DFT results

Mg₄Pt₂PdAu (space group R-3m, No. 166), gallium-on-platinum substitution, 1 of 8 replaced by SevenNet-l3i5 (machine-learned potential) => substitution energy E_sub 1.24 eV
Sb4SiS8 (space group F-43m) by MACE-MPA-0 (machine-learned potential) => volume per atom 26.6 Å³ per atom
Y₂ScIn₃Se₆ (space group C2/m, No. 12), (010) facet, 18.0 Å thick by HSE06 hybrid DFT => calculated energy gap 1.17 eV
CuS₂C₂O₆F₆ (space group P-1, No. 2), isolated sheet, 2L by rVV10 (remark: doubtful) => electron effective mass 2.72 m_0
WPt (space group Pmma) by r2SCAN meta-GGA => volume per atom 15.3 Å³ per atom
La₂Pd₃ZnSn₄ (space group C222, No. 21) by r2SCAN meta-GGA => N(E) within ~0.4 eV of EF 0.414 states/eV per atom
Fe2P2O7 (space group C2/m), (010) surface, 11.9 Å film by optPBE-vdW (remark: doubtful: the cells may differ in a second way, such as a distortion that only some of them made, so their differences needn't come from the stated change) => electron affinity (EA) 4.47 eV
Hf₂V₂C₃ (space group C2/m, No. 12), (001) facet, 10.0 Å thick by HISS (remark: doubtful) => work function 4.23 eV
B5N4P (space group Imm2) by r2SCAN meta-GGA => volume per atom 7.0 Å³ per atom
Na₂Li₂IrO₄ (space group C2/m, No. 12), neutral oxygen monovacancy (4-fold site), 27 atoms per supercell by HISS (remark: doubtful) => calculated widest band gap in the vicinity of the Fermi level 1.325 eV
WRh2Co (space group Amm2), Cu substituting for Co, 1 in 8 by r2SCAN meta-GGA => N(E) within ~0.4 eV of EF 0.580 states/eV per atom, spin polarization ratio near the Fermi energy -2.41 %, net spin magnetic moment per cell 8.769 Bohr magnetons, largest local magnetic moment (spin contribution) 1.549 Bohr magnetons
Ta₃N₅ (tantalum(V) nitride) (space group Cmcm, No. 63), ruthenium-on-tantalum substitution (site 2 of 2), 1 of 18 replaced by r2SCAN meta-GGA (remark: doubtful) => largest local magnetic moment (spin contribution) 1.571 Bohr magnetons
chalcopyrite zinc tin arsenide, selenium-on-arsenic substitution, 1 of 16 replaced by optB86b-vdW => calculated E_LUMO − E_HOMO 0.000 eV
Ti₆RuFe, (100) thin film, ~11 Å thick ({110} of the parent tetragonal lattice), outermost Fe replaced by Mn by DFT (PBEsol) => work function 4.29 eV
Sc₂PtPd (space group P4/mmm, No. 123) by r2SCAN+SOC => N(E) within ~0.4 eV of EF 0.592 states/eV per atom
Hf6MnAs2 (space group P-62m), Si substituting for As, 1 in 6 by HSE06 hybrid DFT => substitution energy E_sub 0.71 eV
VMnRuZn (space group F-43m, No. 216), (110) facet, 6.2 Å thick by DFT (PBEsol) (remark: doubtful) => surface energy γ 2.30 J/m²
CsRbAgP (space group Ama2, No. 40) by BLYP => reciprocal of the direction-averaged inverse hole effective mass 1.694 m_0
La2Sc2Bi2P (space group I4/mmm) by r2SCAN meta-GGA => N(E) within ~0.2 eV of EF 0.866 states/eV per atom
HfNb₂TiO₈ (space group Pm, No. 6), fluorine-on-oxygen substitution (site 1 of 8), 1 of 16 replaced by r2SCAN meta-GGA => lattice parameter a 6.396 Å, lattice parameter b 4.046 Å, unit-cell edge length c 8.762 Å, average distance from the dopant site to its 3 nearest neighbors 2.144 Å, ΔV/V (per-atom volumes) 3.334 %
HfMoSi (space group P31m) by r2SCAN meta-GGA => N(E) within ~0.4 eV of EF 0.830 states/eV per atom
InGa₃Al₂P₆ (space group C2, No. 5), (100) facet, 5.9 Å thick by r2SCAN meta-GGA => valence band maximum below the vacuum level 5.78 eV
Ta₃W₂Mo₄ (space group P-3m1, No. 164) by GAM => N(E) within ~0.4 eV of EF 0.541 states/eV per atom
A15 triniobium aluminide, antimony-on-aluminum substitution, 1 of 8 replaced by r2SCAN meta-GGA => substitution energy E_sub -0.36 eV
La2RhAs2 (space group P63/mmc) by r2SCAN meta-GGA => calculated energy gap 0.00 eV
ordered Cs₀.₂Rb₀.₈Br (space group I4/mmm, No. 139) by mBEEF (remark: doubtful: it includes the strain energy of another functional's geometry) => E_f -2.08 eV per atom
IrN2 (space group P21/c) by DFT-LDA => calculated energy gap 0.46 eV
ordered Hg₀.₇₅Zn₀.₂₅Te (space group Amm2, No. 38), thallium-on-mercury substitution (site 1 of 2), 1 of 12 replaced by r2SCAN meta-GGA => lattice parameter a 4.570 Å, lattice parameter b 9.206 Å, unit-cell edge length c 12.96 Å, average distance from the dopant site to its 4 nearest neighbors 2.984 Å, ΔV/V (per-atom volumes) 1.173 %
InGa₄AsSb₄ (space group Cm, No. 8), neutral gallium monovacancy (site 2 of 4), 30 atoms per supercell by DFT (PBEsol) => calculated E_LUMO − E_HOMO 0.000 eV
ordered LaSe₀.₈S₀.₂ (space group I4/mmm, No. 139), (110) facet, 9.0 Å thick by HSE06 hybrid DFT => calculated energy gap 0.00 eV
Hf₂Ti₂VN₅ (space group R-3m, No. 166), neutral hafnium-on-vanadium antisite, 40 atoms per supercell by r2SCAN meta-GGA => N(E) within ~0.4 eV of EF 0.418 states/eV per atom
In2Al6P5As3 (space group P3m1), neutral In vacancy (next to 4 P), 64-atom cell by r2SCAN meta-GGA (remark: doubtful: the moment doesn't fit the electron count, so bands are partly filled on this k-mesh) => net spin magnetic moment per cell 1.113 Bohr magnetons, largest local magnetic moment (spin contribution) 0.432 Bohr magnetons